Computed values

Formula  System  Functional  Remark  Layer adsorption energy per N atom, referenced to NH3(g) minus 3/2 H2(g), exothermic negative [eV]
layer of atomic N on the Si-terminated tetragonal WSi2(112) surface  N coverage of 9.7 atoms/nm²  RPBE on rescaled rev-vdW-DF2 geometries  the same calculation in rev-vdW-DF2 missed its lab check on pure metals; the layer reconstructs the surface, and other reconstructions may be lower; metastable, as a structure with one of the layer's atoms under the surface lies lower  0.46
atomic N adlayer on the Si/Ti-terminated Ti5Si3(0001) surface  N coverage of 10.4 atoms/nm²  rev-vdW-DF2  this method missed its lab check on pure metals; metastable, as a structure with one of the layer's atoms under the surface lies lower  -0.28